Computed values

compound, symmetry, system, method, formation energy [eV]
Ba3Ti2MnO9, P-3m1, "neutral O interstitial, 45-atom cell, from the pure elements", PBEsol, 2.05